First-principles data

According to rev-vdW-DF2, Rh(C₂H₄)₂(2,4-pentanedionate) adsorbed on Rh(211) with a precoverage of 7.3 CO per nm² (1.78 nm² cell, acac: acetylacetonate) (remark: this method missed its lab check on clean surfaces; it binds differently on the clean surface) has a change in E_ads with respect to the pristine surface (positive = less strongly bound) of 1.16 eV.
According to r²SCAN+rVV10, a Xe atom (in a molecule with no bond to the surface; bonded to 2 F) of intact adsorbed XeF2 on amorphous InGaZnO4 with 6.9 OH per nm² (coverage 0.86 per nm²) (remark: one small patch, and a learned potential made the glass; the surface is metastable, as it has a lower form; at best metastable, as a reacted form is lower) has a minimum Xe–F bond length of 2.00 Å, a maximum Xe–F bond length of 2.03 Å and a height above the topmost non-hydrogen atom of the adsorbate-free surface of 0.7 Å.
At the r²SCAN with a full core hole level, an O atom (neighbours Ga at 1.86 Å (which has 4 O), Ga at 2.12 Å (5 O), In at 2.18 Å (6 O), In at 2.20 Å (6 O)) in amorphous indium gallium oxide with an atomic In:Ga ratio of 1:2 (defect-free, melt-quenched sample 1, broadened by 1 eV, energy scale aligned to the experimental peak of ZnO) (remark: not checked against measurements; a learned potential made the glass) shows a cross section at the 1st of 3 maxima in the O K-edge NEXAFS spectrum of 1.44 Mb, a cross section at the 2nd of 3 maxima in the O K-edge NEXAFS of 0.70 Mb and a photoabsorption cross-section σ at the 3rd of 3 O K-edge peaks of 0.51 Mb.
At the B3LYP-D4/C-PCM level, the transition state in the aqueous oxidation of the Ge-Ge bond of GeH2(GeH3)-GeH3 (a cluster model of germanium) by H2O2 with F⁻ (3 further explicit waters, etchant at 1 mol/L, its parts already together, one-step oxidation; at this point: 2 Ge-O bonds form, Ge-Ge breaks, O-O breaks and H transfer) shows a d(Ge–Ge) for the bond to the leaving group of 2.540 Å, a modulus of the imaginary frequency ω_i of 542 cm-1, a forming Ge–O bond distance of 2.554 Å and an entering group–reaction centre–leaving group angle of 50 °.